First-principles data

crystal  case  theory  remark  result
CH3C(CH2)CH2 adsorbed on Mo(321)  -  r2SCAN+rVV10//rev-vdW-DF2  the same calculation in rev-vdW-DF2 missed its lab check  ΔEf [CH₄(g)/H₂(g) reference] 1.61 eV
atomic O adsorbed on Ru(0001) precovered with 1.3 (EtCp) per nm²  1.59 nm² cell  RPBE//rev-vdW-DF2  the same calculation in rev-vdW-DF2 missed its lab check on clean surfaces  ΔEf [H₂O(g)/H₂(g) reference] -0.20 eV
adsorbed OH on Rh(211) with preadsorbed O at 7.5 atoms/nm²  supercell area of 1.07 nm²  RPBE//rev-vdW-DF2  the same calculation in rev-vdW-DF2 missed its lab check on clean surfaces  ΔEf [H₂O(g)/H₂(g) reference] 0.36 eV; weakening of adsorption relative to the clean surface (positive if weaker) 0.56 eV
substitutional chlorine impurity (Cl_O) in an amorphous oxide of In and Zn in the atomic ratio 5:1  at an O site with original In–O bond lengths of 2.10, 2.11 and 2.15 Å, EF at the CBM, referenced to ½Cl₂ and ½O₂  HSE06  a learned potential made the glass; not checked against measurements; one site in one model; may include the glass's own relaxation  formation energy at charge +1 0.93 eV
CH adsorbed on the N-precovered (13.8 nm⁻²), Al/Sc-terminated Al₃Sc(111) surface  supercell area of 1.16 nm²  rev-vdW-DF2  this method missed its lab check on clean surfaces; the surface itself rearranges; the layer rearranges into a higher form than its reference, and a lower one may exist; an adsorbed state may be short-lived; the layer has a lower arrangement that the search missed; the layer is metastable  ΔEf [CH₄(g)/H₂(g) reference] 0.86 eV; weakening of adsorption relative to the clean surface (positive if weaker) -0.44 eV
Cl on O's site in amorphous In-Ga-Zn oxide (In:Ga:Zn = 5:1:6)  at an O site originally bonded to Zn at 1.91 Å, Zn at 1.93 Å, Zn at 1.94 Å, Zn at 1.98 Å, Fermi level at the conduction band minimum, against ½Cl2 and ½O2  HISS  a learned potential made the glass; not checked against measurements; one site in one model  formation energy at charge +1 2.22 eV; formation energy at charge -1 2.73 eV
SiBrCl₂ on the Si-terminated C49-TiSi₂(021) surface (a < c < b)  -  optB88-vdW//rev-vdW-DF2  the same calculation in rev-vdW-DF2 missed its lab check; some starts fell apart, so it may be short-lived  formation energy relative to HCl(g), SiH₄(g), HBr(g) and H₂(g) -3.35 eV
Si on C's site near the interface of SiO2 on 4H-SiC(11-20)  6.8 Å into the 4H-SiC from interface 2, at a site bonded to 4 Si, Fermi level at the VBM of 4H-SiC, against Si and graphite  HSE06  one site in one model; not checked against measurements  formation energy of the defect with charge q = +2 4.03 eV; formation energy of the defect with charge q = +1 3.85 eV; formation energy of the defect with charge q = 0 4.11 eV
EtCp adsorbed on Ir(211)  -  rev-vdW-DF2  this method missed its lab check  ΔEf [CH₄(g)/H₂(g) reference] 4.07 eV
substitutional chlorine impurity (Cl_O) in amorphous In₂O₃  O site with original O–In bond lengths of 2.12, 2.15, 2.17 and 2.47 Å, EF at the CBM, referenced to ½Cl₂ and ½O₂  HSE06 (relaxed in HSE06)  a learned potential made the glass; not checked against measurements; one site in one model  formation energy at charge +1 1.02 eV
Ni(CH3NC(CH3)NCH2) adsorbed on Ni/Si-terminated NiSi(111)  -  optB88-vdW//rev-vdW-DF2  the same calculation in rev-vdW-DF2 missed its lab check  formation energy relative to Ni(s), CH₄(g), NH₃(g) and H₂(g) 2.03 eV
an O vacancy near the interface of Al2O3 on 4H-SiC(0001)  0.8 Å into the amorphous Al2O3 from interface 1, the Si face, (0001), of 4H-SiC against Al2O3, at a site bonded to 1 Al + 1 Si, Fermi level at the VBM of 4H-SiC, against O2 molecules  HISS  one site in one model; a lower structure may be missing; not checked against measurements  formation energy of the defect with charge q = +2 2.83 eV
substitutional nitrogen impurity (N_O) in amorphous InGaZnO₄  EF at the CB minimum, chemical potentials set to half the N₂ and O₂ energies, oxygen site previously 1.89 Å from Ga, 1.95 Å from Zn and 2.12 Å from In  DD-PBE0  a learned potential made the glass; not checked against measurements, and a related check on crystals missed; one site in one model  formation energy at charge -1 3.45 eV
Ir(CO)₃ adsorbed on Si-terminated IrSi(011) (axes b < a < c)  -  optB88-vdW//rev-vdW-DF2  the same calculation in rev-vdW-DF2 missed its lab check  formation energy relative to Ir(s), CH₄(g), H₂O(g) and H₂(g) 3.74 eV
an O vacancy in amorphous In-Ga oxide (In:Ga = 1:1)  mean over 8 sites with 3 In + 1 Ga around the O site, Fermi level at the conduction band minimum, against ½O2  HSE06  a learned potential made the glass; not checked against measurements; some of its traps are shallow in r2SCAN, and may ionise in a larger cell  formation energy at charge 0 3.79 eV
interstitial H atom in the vicinity of the a-ZrO₂/a-SiO₂ interface  z = 1.3 Å into a-SiO₂ (z = 0 at interface 1), nearest bonded atoms 1 O at q = +1 and 1 Si at q = -1, εF = ε_VBM of a-ZrO₂, μ set by molecular H₂  HSE06  one site in one model; its depth differs with its charge; not checked against measurements  formation energy of the defect with charge q = -1 4.12 eV
F on O's site in amorphous Ga2O3  at an O site originally bonded to Ga at 1.79 Å, Ga at 1.86 Å, Ga at 1.98 Å, Fermi level at the conduction band minimum, against ½F2 and ½O2  HSE06  a learned potential made the glass; not checked against measurements; one site in one model  formation energy at charge +1 0.34 eV
PH₂ adsorbed at the Ni-terminated (100) face of δ-Ni₂Si, with axes b < a < c  -  optB88-vdW//rev-vdW-DF2  the same calculation in rev-vdW-DF2 missed its lab check  ΔEf [PH₃(g)/H₂(g) reference] -1.58 eV
interstitial F in amorphous In-Ga oxide (In:Ga = 1:5)  at a site where it rests at charge -1 as a fluoride ion, with F bonded to Ga at 1.98 Å, In at 2.23 Å, Fermi level at the conduction band minimum, against ½F2  r2SCAN  a learned potential made the glass; not checked against measurements; one site in one model  formation energy at charge -1 -3.06 eV
N_O in amorphous In-Ga-Zn-O (In:Ga:Zn = 2:2:1)  O site, originally CN = 3 with r(O–Ga) = 1.82, 1.86 Å and r(O–Zn) = 1.95 Å, EC − EF = 0, w.r.t. ½N₂ and ½O₂  HSE06  a learned potential made the glass; not checked against measurements, and a related check on crystals missed; a single hole may be bound too weakly; one site in one model  formation energy at charge 0 4.46 eV
V_O defect in the interface region of a-Al₂O₃ on a-InGa₃Zn₂O₈  3-coordinated site (all Al) in a-Al₂O₃, 0.7 Å away from interface 1, EF at the top of the a-InGa₃Zn₂O₈ valence band, μ set by molecular O₂  r2SCAN  one site in one model; not checked against measurements  formation energy of the defect with charge q = +1 4.17 eV; formation energy of the defect with charge q = 0 6.72 eV
N_O in amorphous In-Ga-Zn-O (In:Ga:Zn = 1:1:2)  n-type limit (EF at the CBM), ½N₂ and ½O₂ reservoirs, O site with pre-defect bonds Zn–O 1.96, 1.97, 2.12 Å and In–O 2.17 Å  HSE06  a learned potential made the glass; not checked against measurements, and a related check on crystals missed; one site in one model  formation energy at charge +1 6.20 eV; formation energy at charge -1 3.78 eV
interstitial H near the interface of monoclinic HfO2(001) on amorphous SiO2  2.3 Å into the monoclinic HfO2 from interface 2, bonded to 1 O at charge +1, bonded to 2 Hf at charge -1, Fermi level at the VBM of monoclinic HfO2, against H2 molecules  HSE06  one site in one model; its depth differs with its charge; not checked against measurements  formation energy of the defect with charge q = +1 -3.71 eV; formation energy of the defect with charge q = -1 4.96 eV
cyclo-CCHCHCCHCH adsorbed on W(110)  -  r2SCAN+rVV10//rev-vdW-DF2  the same calculation in rev-vdW-DF2 missed its lab check  ΔEf [CH₄(g)/H₂(g) reference] 5.74 eV